{"compound": "amorphous GaZnO_x (Ga/Zn = 1/2)", "system": "O atom (neighbours Ga at 1.82 Å (which has 4 O), Zn at 1.95 Å (4 O), Zn at 1.96 Å (4 O)), melt-quench model no. 5, without defects, 1 eV smearing, energy calibration from the experimental ZnO peak position", "method": "r²SCAN with half a core hole", "remark": "not checked against measurements; a learned potential made the glass", "O K-edge absorption cross section at the 1st of 2 peaks [Mb]": 1.36, "maximum cross-section σ_max of O K-edge absorption peak 2 of 2 [Mb]": 0.62}
{"compound": "amorphous InGaO_x (In/Ga = 1/2)", "system": "O atom (neighbours Ga at 1.84 Å (which has 5 O), Ga at 1.93 Å (5 O), Ga at 2.07 Å (5 O)), melt-quench model no. 1, without defects, 1 eV smearing, energy calibration from the experimental ZnO peak position", "method": "LAK with a full core hole on r²SCAN geometries", "remark": "not checked against measurements; a learned potential made the glass", "O K-edge absorption cross section at the 1st of 2 peaks [Mb]": 0.95, "maximum cross-section σ_max of O K-edge absorption peak 2 of 2 [Mb]": 1.04}
{"compound": "amorphous In-Ga-Zn oxide (In:Ga:Zn = 2:1:3)", "system": "O atom (neighbours In at 2.13 Å (which has 5 O), In at 2.16 Å (5 O), In at 2.23 Å (6 O), In at 2.27 Å (6 O); 2.84 Å from the defect) at an O vacancy (charge 0; the missing O was bonded to 1 In, 1 Ga and 1 Zn; nearest metals Ga at 1.7 Å, Zn at 1.7 Å, In at 2.2 Å, In at 3.0 Å and Zn at 3.3 Å), 1 eV broadening, energy scale calibrated to ZnO's measured peak", "method": "LAK with a full core hole on r²SCAN geometries", "remark": "not checked against measurements; a learned potential made the glass", "O K-edge absorption cross section at the 1st of 2 peaks [Mb]": 0.83, "maximum cross-section σ_max of O K-edge absorption peak 2 of 2 [Mb]": 0.96}
{"compound": "amorphous InGaZnO4 generated with a cooling rate of 3 K/ps", "system": "O atom (neighbours Ga at 1.85 Å (which has 4 O), Ga at 1.90 Å (3 O), In at 2.16 Å (5 O); 2.93 Å from the defect) at an O vacancy (charge 0; the missing O was bonded to 1 In, 1 Ga and 1 Zn; nearest metals Ga at 1.6 Å, Zn at 1.6 Å, In at 1.9 Å, Ga at 3.5 Å and Ga at 3.6 Å), convolved with a 1 eV broadening function, energies calibrated on the observed peak of ZnO", "method": "r²SCAN with a full core hole", "remark": "not checked against measurements; a learned potential made the glass", "O K-edge absorption cross section at the 1st of 3 peaks [Mb]": 1.20, "maximum cross-section σ_max of O K-edge absorption peak 2 of 3 [Mb]": 0.87, "O K-edge XANES intensity at the top of peak 3 of 3 (as a cross section) [Mb]": 0.53}